Simulation summary

r2SCAN meta-GGA predicts that Cu1 Mg1 Si2 Sr1 (I-4m2) has a CIELAB lightness L* of 71, a redness (a*) of 1, a CIE b* of -2 and a metric chroma C*$_{ab}$ of 3. r2SCAN meta-GGA predicts that Cu1 Pd1 Sb2 Sr1 (I-4m2) has a CIELAB lightness L* of 73, a redness (a*) of 2, a CIE b* of -6 and a metric chroma C*$_{ab}$ of 6. r2SCAN meta-GGA gives Ta3NbW2 (P4/mmm) a CIELAB lightness L* of 76, a redness (a*) of 3, a CIE b* of 1 and a metric chroma C*$_{ab}$ of 3. r2SCAN meta-GGA gives Ru2 Si2 Sr1 (Fddd) a CIELAB lightness L* of 71, a redness (a*) of 1, a CIE b* of -2 and a metric chroma C*$_{ab}$ of 2. r2SCAN meta-GGA gives Ge2 Lu1 Ni2 (I4/mmm) a CIELAB lightness L* of 69, a redness (a*) of 4, a CIE b* of -1 and a metric chroma C*$_{ab}$ of 4. r2SCAN+rVV10 gives Br3 Ce3 Ga1 (Pm-3m) a CIELAB lightness L* of 64, a redness (a*) of 4, a CIE b* of 4 and a metric chroma C*$_{ab}$ of 6. r2SCAN meta-GGA gives Ac3V2N6 (I4/mmm) a CIELAB lightness L* of 66, a redness (a*) of -1, a CIE b* of 0.00 and a metric chroma C*$_{ab}$ of 1. r2SCAN meta-GGA gives Sr4Ga3Al (Pmm2) a CIELAB lightness L* of 72, a redness (a*) of -2, a CIE b* of 2 and a metric chroma C*$_{ab}$ of 3. r2SCAN meta-GGA predicts that Al2 Te2 Zr5 (Cmce) has a CIELAB lightness L* of 74, a redness (a*) of 0.00, a CIE b* of 5 and a metric chroma C*$_{ab}$ of 5. r2SCAN meta-GGA gives Ag1 In3 Sr1 (Cmcm) a CIELAB lightness L* of 80, a redness (a*) of 4, a CIE b* of -3 and a metric chroma C*$_{ab}$ of 5. r2SCAN meta-GGA gives Hf1 P5 Y4 (I4/mmm) a CIELAB lightness L* of 67, a redness (a*) of -1, a CIE b* of 3 and a metric chroma C*$_{ab}$ of 3. r2SCAN meta-GGA predicts that Ag3 Pd1 Ti8 (P4/mmm) has a CIELAB lightness L* of 82, a redness (a*) of -2, a CIE b* of 1 and a metric chroma C*$_{ab}$ of 2. r2SCAN+rVV10 predicts that Bi1 Ca2 Pt1 (P4/mmm) has a CIELAB lightness L* of 88, a redness (a*) of -3, a CIE b* of 16 and a metric chroma C*$_{ab}$ of 16. r2SCAN meta-GGA predicts that Ag1 Ca2 N1 Ni1 (P4/mmm) has a CIELAB lightness L* of 75, a redness (a*) of 4, a CIE b* of 4 and a metric chroma C*$_{ab}$ of 6. r2SCAN meta-GGA gives Heusler Co$_{2}$FeSi a CIELAB lightness L* of 82, a redness (a*) of -9, a CIE b* of 0.00 and a metric chroma C*$_{ab}$ of 9. r2SCAN meta-GGA gives cubic FeGe a CIELAB lightness L* of 76, a redness (a*) of 1, a CIE b* of 1 and a metric chroma C*$_{ab}$ of 1.